formula & space group & case & functional & remark & result \\
\hline
tetragonal MnNiZn6 & I4/mmm & P = 3 GPa & MGGAC & - & net spin moment 0.00 μ_B/atom \\
monoclinic Ti4SnS10 & C2/m & - & SCAN & doubtful: it includes the strain energy of another functional's geometry & formation energy per atom -1.28 eV atom⁻¹ \\
rhombohedral Ir3Zn2 & R-3m & lattice fixed to that of Ir3Cu2 & DFT-r2SCAN & - & calculated band gap 0.00 eV \\
orthorhombic Mo2VReS8 & Imm2 & biaxial ε∥ = +2.4%, (010) plane & rev-vdW-DF2 & - & strain energy 15.86 meV per atom; average in-plane stress (σxx + σyy)/2 (tensile > 0) 5.971 GPa \\
monoclinic Ga3BN3P & Cm & - & PET-OMat-S (machine-learned potential) & - & mean atomic volume 12.1 Å3/atom \\
cubic La3Pt3Bi4 & I-43d & +2% biaxial (001) strain at constant perpendicular cell length & PET-OMAD-S (machine-learned potential) & - & strain energy 10.04 meV per atom; average in-plane stress (σxx + σyy)/2 (tensile > 0) 2.979 GPa \\
tetragonal bismuth iron oxide & - & +2.4% strain applied along the [110] axis & B3PW91 & doubtful: the step to a band edge, which was taken from another method's bands, may not hold here & calculated band gap 3.32 eV \\
ilmenite-type ZnSnO3 & R-3 & at 10 GPa & DFT-PBEsol & - & hole effective mass (harmonic mean over directions) 2.584 m_0 \\
orthorhombic BaSr2PdO5 & Immm & - & PET-MAD-S 1.6 (machine-learned potential) & - & bulk modulus 105 GPa \\
tetragonal Mo6InSi & P4/mmm & - & DFT-r2SCAN & - & bulk modulus 231 GPa \\
orthorhombic ordered BeAg2Si0.5Ge0.5Te4 & Amm2 & - & DFT-r2SCAN & - & cell length a 8.357 Å; b 8.352 Å; unit cell dimension c 13.08 Å; crystallographic density Dx 5.713 g cm⁻³; mean nearest-neighbor separation 2.576 Å \\
tetragonal BaMn2In2 & I4/mmm & - & DFT-PBEsol & - & formation energy per atom 0.20 eV atom⁻¹ \\
orthorhombic Ir2Rh4Al3Sn3 & Pmmm & - & AM05 & doubtful: it includes the strain energy of another functional's geometry & formation energy per atom -0.60 eV atom⁻¹ \\
orthorhombic arsenic dioxide & Pmna & P = 1.5 GPa & r2SCAN+D3(BJ) & - & electronic density of states near the Fermi level (within about 0.4 eV) 0.021 states/eV per atom \\
Mn3Fe2Co2 & Fmmm & - & DFT-PBEsol & without LO-TO splitting & highest-frequency Γ mode without LO–TO splitting 309 cm⁻¹ \\
orthorhombic K2LiAgBr2Cl2 & Pmm2 & - & DFT-r2SCAN & doubtful: it includes the strain energy of another functional's geometry & formation energy per atom -1.67 eV atom⁻¹ \\
tetragonal Sr3TiGeO7 & I4mm & - & HSEsol & - & me* 0.58 m_0 \\
trigonal TiMoTaO6 & P-31c & +3% strain applied along the [11-20] axis & DFT-r2SCAN & - & highest spin moment of any atom 2.422 μ_B; strain energy 8.510 meV per atom; axial stress under uniaxial loading (tensile positive) 8.339 GPa \\
rhombohedral lanthanum gallium oxide & R-3c & - & DFT-r2SCAN & - & me* 0.49 m_0 \\
monoclinic TiZrVTe6 & Cm & lattice fixed to that of HfZrVTe6 & r2SCAN+rVV10 & - & net spin moment 0.20 μ_B/atom \\
tetragonal PbCl2F & I4/mmm & - & DFT-HSE06 & - & mean atomic volume 32.6 Å3/atom \\
triclinic C14H4Cl6N4 & P-1 & - & optPBE-vdW & doubtful & me* 4.67 m_0 \\
BaMgIn3 & I-4m2 & at 1 GPa & DFT-r2SCAN & - & mean atomic volume 28.8 Å3/atom \\
cubic CdSc2O4 & Fd-3m & P = 4 GPa & DFT-r2SCAN & - & mean atomic volume 12.8 Å3/atom \\
Ti4ZnSiC2 & P-6m2 & - & DFT-PBEsol & - & electronic density of states near the Fermi level (within about 0.2 eV) 0.526 states/eV per atom \\
rhombohedral ZnAlAsSe & R3m & - & BEEF-vdW & - & mean atomic volume 23.9 Å3/atom \\
Mg4ZnHgAs4 & P3m1 & -1.5% uniaxial strain along [0001] & DFT-PBEsol & - & optical transition energy (median) 2.868 eV; strain energy 1.338 meV per atom; axial stress under uniaxial loading (tensile positive) -1.298 GPa \\
tetragonal Zr4NbN4 & I4/m & - & PET-OMAD-S (machine-learned potential) & - & second-order elastic constant C44 75.65 GPa; ν (Hill average) 0.291; longitudinal sound velocity vl (polycrystalline) 6.816 km s⁻¹; isotropic aggregate VS 3.700 km s⁻¹; Debye temperature ΘD from the average sound velocity 526.6 K \\
trigonal Ta2WVTe8 & P3m1 & biaxial ε∥ = +0.8%, (0001) plane & r2SCAN+rVV10 & - & mean atomic volume 27.2 Å3/atom \\
tetragonal FeCo3Zn4 & P4/mmm & +3% biaxial (001) strain at constant perpendicular cell length & DFT-r2SCAN & - & net spin moment 0.88 μ_B/atom \\
cubic potassium metaniobate & Pm-3m & P = 12 GPa & MVS & - & calculated lowest direct bandgap 2.861 eV \\
triclinic C7H9NO2Se & P1 & +1.2% strain applied along the [001] axis & rVV10 & doubtful: the cell isn't fully relaxed & calculated band gap 3.78 eV \\